Relaxed structures from a DFT study of the reaction N-H* + Ta(NMe2)5 → N-Ta(NMe2)4* + HNMe2 (first ligand exchange) on TiN(111), with a full layer of NH in the places of the next N

They can include metastable forms and reference structures, such as a clean host or a free molecule. Learned potentials proposed many of the starting structures, and made any amorphous part.

A slab (C8H35N52O12TaTi48), relaxed in r2SCAN+rVV10 with the first 48 atoms held:
156
Lattice="10.3475 0 0 -5.1737 8.9612 0 0 0 30" pbc="T T F"
O 1.725 0 6
O 6.898 0 6
O -0.862 1.494 6
O 4.311 1.494 6
O 1.725 2.987 6
O 6.898 2.987 6
O -0.862 4.481 6
O 4.311 4.481 6
O -3.449 5.974 6
O 1.725 5.974 6
O -0.862 7.468 6
O 4.312 7.468 6
Ti 3.449 0 6.95
Ti 8.623 0 6.95
Ti 0.862 1.494 6.95
Ti 6.036 1.494 6.95
Ti -1.725 2.987 6.95
Ti 3.449 2.987 6.95
Ti 0.862 4.481 6.95
Ti 6.036 4.481 6.95
Ti -1.725 5.974 6.95
Ti 3.449 5.974 6.95
Ti -4.311 7.468 6.95
Ti 0.862 7.468 6.95
N 0 0 8.169
N 5.174 0 8.169
N 2.587 1.494 8.169
N 7.761 1.494 8.169
N 0 2.987 8.169
N 5.174 2.987 8.169
N -2.587 4.481 8.169
N 2.587 4.481 8.169
N 0 5.974 8.169
N 5.174 5.974 8.169
N -2.587 7.468 8.169
N 2.587 7.468 8.169
Ti 1.725 0 9.389
Ti 6.898 0 9.389
Ti -0.862 1.494 9.389
Ti 4.311 1.494 9.389
Ti 1.725 2.987 9.389
Ti 6.898 2.987 9.389
Ti -0.862 4.481 9.389
Ti 4.311 4.481 9.389
Ti -3.449 5.974 9.389
Ti 1.725 5.974 9.389
Ti -0.862 7.468 9.389
Ti 4.312 7.468 9.389
N 3.454 -0.001 10.612
N 0.863 1.489 10.607
N 6.034 1.496 10.61
N 3.45 2.991 10.612
N 8.621 2.984 10.609
N 0.864 4.48 10.609
N 6.033 4.484 10.613
N -1.722 5.975 10.608
N 3.448 5.978 10.612
N -4.31 7.466 10.612
N 0.866 7.47 10.612
N 3.447 8.958 10.612
Ti 5.186 0 11.843
Ti 2.583 1.492 11.826
Ti 7.756 1.486 11.835
Ti 0.004 2.983 11.815
Ti 5.173 2.99 11.84
Ti -2.583 4.483 11.825
Ti 2.597 4.492 11.836
Ti 0.001 5.977 11.83
Ti 5.158 5.974 11.842
Ti -2.585 7.464 11.828
Ti 2.587 7.468 11.845
Ti -5.173 8.96 11.832
N 1.724 0.003 13.046
N 4.311 1.496 13.047
N 9.485 1.484 13.043
N 1.72 2.981 13.038
N 6.896 2.989 13.044
N -0.867 4.483 13.037
N -3.443 5.976 13.046
N 4.301 4.496 13.07
N 1.734 5.982 13.057
N -0.852 7.464 13.054
N 4.302 7.461 13.061
N 1.729 8.953 13.065
Ti 0.847 4.479 14.236
Ti 3.454 0.009 14.273
Ti 0.849 1.481 14.31
Ti 6.044 1.492 14.278
Ti 3.449 2.993 14.28
Ti 8.619 2.99 14.257
Ti 6.037 4.489 14.28
Ti -1.704 5.983 14.316
Ti -4.309 7.484 14.267
Ti 0.866 7.467 14.3
Ti 3.441 8.95 14.283
Ti 3.441 5.979 14.353
N 0.009 0.007 15.328
N 5.164 0.004 15.342
N 7.772 1.503 15.335
N -0.005 2.986 15.334
N 5.177 2.985 15.338
N 2.557 4.469 15.349
N 7.759 4.479 15.349
N -0.005 5.957 15.325
N -2.584 7.47 15.344
N 2.589 1.5 15.352
N 5.192 5.988 15.353
N 2.587 7.46 15.59
H 7.963 1.544 16.329
H -0.013 3.026 16.348
H 5.198 2.96 16.35
H 2.328 4.395 16.333
H 0.275 5.993 16.318
H 4.944 8.849 16.325
H 2.577 1.493 16.368
H -2.561 4.469 16.364
H 5.305 6.075 16.356
H -2.597 7.487 16.359
H -0.061 8.922 16.352
H 4.132 4.485 16.987
H 6.282 1.441 17.099
Ta 2.608 7.419 17.546
H -1.219 6.226 17.828
H -0.012 1.531 17.931
H -3.904 8.576 17.857
H 0.055 4.321 18.034
H -0.527 7.842 18.032
C 4.238 4.665 18.051
N 0.886 6.266 18.068
H 5.748 6.969 18.134
N 4.339 8.549 18.081
C 6.166 1.207 18.152
H 8.595 1.488 18.256
H 1.803 4.374 18.322
H 5.315 4.648 18.297
C -0.439 6.805 18.349
H 5.085 1.218 18.384
N 3.649 5.925 18.435
C 5.659 8.021 18.397
C 9.537 0.988 18.466
C 0.866 4.887 18.523
N 1.573 8.89 18.485
H 3.789 3.819 18.599
H 6.611 2.026 18.742
H -0.674 6.754 19.424
H -0.599 1.112 19.542
H -4.461 8.124 19.471
H 0.671 4.816 19.607
C 3.769 6.077 19.876
C 1.461 8.69 19.92
H 4.774 5.785 20.208
H 3.62 7.112 20.186
H 1.589 7.64 20.189
H 5.64 0.031 20.273
H 3.047 5.441 20.412
H 7.377 0.325 20.472

A slab (C8H35N52O12TaTi48), relaxed in r2SCAN+rVV10 with the first 48 atoms held:
156
Lattice="10.3475 0 0 -5.1737 8.9612 0 0 0 30" pbc="T T F"
O 1.725 0 6
O 6.898 0 6
O -0.862 1.494 6
O 4.312 1.494 6
O 1.725 2.987 6
O 6.898 2.987 6
O -0.862 4.481 6
O 4.312 4.481 6
O -3.449 5.974 6
O 1.725 5.974 6
O -0.862 7.468 6
O 4.312 7.468 6
Ti 3.449 0 6.95
Ti 8.623 0 6.95
Ti 0.862 1.494 6.95
Ti 6.036 1.494 6.95
Ti -1.725 2.987 6.95
Ti 3.449 2.987 6.95
Ti 0.862 4.481 6.95
Ti 6.036 4.481 6.95
Ti -1.725 5.974 6.95
Ti 3.449 5.974 6.95
Ti -4.312 7.468 6.95
Ti 0.862 7.468 6.95
N 0 0 8.17
N 5.174 0 8.17
N 2.587 1.494 8.17
N 7.761 1.494 8.17
N 0 2.987 8.17
N 5.174 2.987 8.17
N -2.587 4.481 8.17
N 2.587 4.481 8.17
N 0 5.974 8.17
N 5.174 5.974 8.17
N -2.587 7.468 8.17
N 2.587 7.468 8.17
Ti 1.725 0 9.389
Ti 6.898 0 9.389
Ti -0.862 1.494 9.389
Ti 4.312 1.494 9.389
Ti 1.725 2.987 9.389
Ti 6.898 2.987 9.389
Ti -0.862 4.481 9.389
Ti 4.312 4.481 9.389
Ti -3.449 5.974 9.389
Ti 1.725 5.974 9.389
Ti -0.862 7.468 9.389
Ti 4.312 7.468 9.389
N 0.861 1.491 10.609
N 6.033 1.494 10.613
N 3.448 2.989 10.608
N 8.619 2.986 10.608
N 0.861 4.482 10.611
N 6.033 4.484 10.611
N -1.721 5.976 10.612
N 3.449 5.979 10.613
N -4.308 7.467 10.61
N 0.866 7.468 10.612
N -1.72 8.96 10.614
N 3.448 8.957 10.611
Ti 2.586 1.499 11.825
Ti 7.76 1.492 11.831
Ti -0.005 2.987 11.816
Ti 5.17 2.988 11.827
Ti 2.589 4.483 11.832
Ti 7.76 4.477 11.825
Ti 0.005 5.99 11.837
Ti 5.168 5.984 11.842
Ti -2.584 7.467 11.84
Ti 2.587 7.47 11.845
Ti 0.008 8.947 11.842
Ti 5.169 8.953 11.834
N 4.31 1.5 13.045
N 9.477 1.488 13.043
N 1.729 2.985 13.038
N 6.901 2.988 13.046
N -0.866 4.474 13.038
N -3.447 5.975 13.048
N -3.446 8.96 13.045
N 4.304 4.488 13.054
N 1.726 5.987 13.057
N -0.844 7.467 13.07
N 4.303 7.467 13.065
N 1.724 8.951 13.062
Ti 0.869 4.466 14.238
Ti 3.457 0.004 14.282
Ti 0.868 1.492 14.258
Ti 6.049 1.503 14.266
Ti 3.447 3.01 14.316
Ti 8.618 2.969 14.308
Ti 6.041 4.49 14.274
Ti -1.72 5.976 14.281
Ti 3.446 5.979 14.301
Ti 6.031 7.475 14.279
Ti 3.445 8.951 14.283
Ti 0.872 7.462 14.353
N 0.003 0.016 15.336
N 2.588 1.492 15.349
N 7.763 1.506 15.329
N 0.002 2.982 15.334
N 5.175 2.991 15.345
N 2.576 4.469 15.325
N 5.183 5.969 15.342
N -2.59 7.469 15.338
N 5.177 0.023 15.353
N -2.582 4.486 15.352
N 0.005 5.943 15.35
N 2.581 7.464 15.59
H -0.057 0.2 16.33
H 7.782 1.239 16.325
H 0.032 2.994 16.348
H 2.464 4.727 16.318
H 0.052 5.712 16.336
H 5.201 0.165 16.356
H 2.565 1.506 16.365
H 5.194 2.982 16.359
H 7.764 4.462 16.367
H 5.165 5.898 16.352
H -2.622 7.47 16.35
H -0.768 7.327 16.989
H 5.868 7.651 17.095
Ta 2.536 7.462 17.547
H 3.403 3.547 17.835
H -1.238 2.243 17.939
H 6.811 2.408 17.866
H 1.115 3.711 18.021
H 4.463 4.949 18.038
N 7.83 0.565 18.082
H 5.759 1.006 18.126
N 2.393 5.395 18.07
C 5.726 7.425 18.147
C -0.663 7.509 18.052
H 9.935 0.711 18.265
H 0.296 5.253 18.323
H -1.212 8.436 18.298
C 6.716 1.447 18.398
C 3.518 4.513 18.354
H 6.271 6.49 18.37
N 0.724 7.622 18.436
C 9.033 1.28 18.472
C 1.205 4.691 18.519
N 4.329 7.293 18.483
H -1.176 6.7 18.602
H -4.131 8.213 18.743
H 3.587 4.285 19.43
H 9.031 1.525 19.548
H 6.686 1.689 19.473
H 1.241 4.478 19.601
C 4.216 7.092 19.918
C 0.797 7.801 19.877
H 3.239 6.691 20.192
H 1.772 8.178 20.187
H 0.05 8.535 20.209
H 4.968 6.37 20.263
H 0.596 6.861 20.413
H 4.379 8.029 20.473

A slab (C8H35N52O12TaTi48), relaxed in r2SCAN+rVV10 with the first 48 atoms held:
156
Lattice="10.3475 0 0 -5.1737 8.9612 0 0 0 30" pbc="T T F"
O 1.725 0 6
O 6.898 0 6
O -0.862 1.494 6
O 4.312 1.494 6
O 1.725 2.987 6
O 6.898 2.987 6
O -0.862 4.481 6
O 4.312 4.481 6
O -3.449 5.974 6
O 1.725 5.974 6
O -0.862 7.468 6
O 4.312 7.468 6
Ti 3.449 0 6.95
Ti 8.623 0 6.95
Ti 0.862 1.494 6.95
Ti 6.036 1.494 6.95
Ti -1.725 2.987 6.95
Ti 3.449 2.987 6.95
Ti 0.862 4.481 6.95
Ti 6.036 4.481 6.95
Ti -1.725 5.974 6.95
Ti 3.449 5.974 6.95
Ti -4.312 7.468 6.95
Ti 0.862 7.468 6.95
N 0 0 8.17
N 5.174 0 8.17
N 2.587 1.494 8.17
N 7.761 1.494 8.17
N 0 2.987 8.17
N 5.174 2.987 8.17
N -2.587 4.481 8.17
N 2.587 4.481 8.17
N 0 5.974 8.17
N 5.174 5.974 8.17
N -2.587 7.468 8.17
N 2.587 7.468 8.17
Ti 1.725 0 9.389
Ti 6.898 0 9.389
Ti -0.862 1.494 9.389
Ti 4.312 1.494 9.389
Ti 1.725 2.987 9.389
Ti 6.898 2.987 9.389
Ti -0.862 4.481 9.389
Ti 4.312 4.481 9.389
Ti -3.449 5.974 9.389
Ti 1.725 5.974 9.389
Ti -0.862 7.468 9.389
Ti 4.312 7.468 9.389
N 3.45 0 10.607
N 8.62 0.004 10.611
N 0.865 1.495 10.609
N 6.034 1.502 10.612
N -1.724 2.988 10.614
N 3.456 2.99 10.613
N 0.867 4.478 10.611
N 6.035 4.479 10.616
N -1.727 5.968 10.61
N 3.45 5.974 10.611
N 0.862 7.47 10.608
N 6.034 7.463 10.611
Ti -0.003 0.006 11.823
Ti 5.18 0.009 11.824
Ti 2.592 1.5 11.827
Ti 7.749 1.499 11.836
Ti 0.002 2.984 11.828
Ti 2.595 4.479 11.841
Ti 0.003 5.974 11.822
Ti 5.173 5.966 11.848
Ti -2.584 7.467 11.82
Ti 2.589 7.466 11.822
Ti 5.18 2.99 11.855
Ti 7.752 4.478 11.85
N 1.722 0.003 13.034
N 6.89 0.014 13.048
N -0.854 1.492 13.047
N -0.862 4.477 13.043
N 1.722 5.976 13.044
N -0.861 7.466 13.032
N 4.306 7.466 13.042
N 4.323 1.506 13.051
N 1.735 2.984 13.053
N 6.888 2.989 13.08
N 4.318 4.476 13.077
N 6.891 5.96 13.062
Ti 3.46 0.008 14.231
Ti 0.89 1.492 14.311
Ti 6.031 1.515 14.328
Ti 3.454 3.004 14.305
Ti 8.626 2.97 14.271
Ti 0.852 4.482 14.273
Ti -1.731 5.971 14.278
Ti 3.429 5.978 14.281
Ti -4.308 7.463 14.265
Ti 0.855 7.475 14.268
Ti 3.455 8.955 14.264
Ti 6.019 4.466 14.364
N 2.594 1.484 15.314
N 7.77 1.475 15.337
N -2.562 4.473 15.345
N 2.561 4.487 15.34
N -0.008 5.978 15.343
N 5.157 6 15.345
N -2.582 7.477 15.314
N 2.58 7.478 15.348
N -5.17 8.955 15.344
N -0.008 8.958 15.325
N 0.002 2.985 15.354
N 5.155 3.012 15.637
H 5.165 0.018 16.335
H 7.739 1.338 16.339
H 2.933 1.441 16.277
H -2.445 4.419 16.348
H 2.476 4.35 16.343
H -2.55 7.605 16.318
H 0.016 2.971 16.37
H 0.002 5.991 16.358
H 5.114 6.086 16.353
H 2.538 7.506 16.362
H 5.173 8.953 16.359
H -3.408 5.946 16.895
H 3.532 5.77 17.251
H 8.007 2.821 17.458
Ta 5.016 3.072 17.625
H 1.885 0.519 17.736
H -1.408 8.246 17.691
H 1.872 2.262 18.042
C 6.87 5.842 17.968
N 3.792 1.368 18.063
C 3.199 5.468 18.24
H 0.164 8.885 18.207
C 4.262 0.017 18.345
C 2.352 1.326 18.322
H 2.129 5.723 18.309
H 8.474 1.414 18.421
C 7.838 2.315 18.407
N 6.078 4.7 18.35
H -2.449 5.774 18.373
H -3.901 6.778 18.378
N 3.401 4.047 18.467
N 6.44 1.969 18.594
H 3.73 6.081 18.986
H 8.199 2.979 19.206
H 2.128 1.108 19.377
H -1.149 8.668 19.375
H 1.785 3.746 19.817
C 2.885 3.739 19.792
C 6.024 4.696 19.806
C 6.29 1.388 19.918
H 6.734 0.383 19.977
H 3.222 2.764 20.14
H 5.243 1.311 20.205
H 5.449 3.86 20.206
H 7.033 4.636 20.239
H 5.57 5.62 20.191
H 3.225 4.489 20.522
H 6.801 2.005 20.671
